| Compound | Space group | Method | Remark | ΔE$_{mix}$ vs. Cmcm Zr$_3$AlC and Cmcm Hf$_3$AlC [meV per atom] |
|---|---|---|---|---|
| Hf3Zr3Al2C2 | Cm | hybrid DFT (HSE06) | doubtful: it includes the strain energy of another functional's geometry | -0.392 |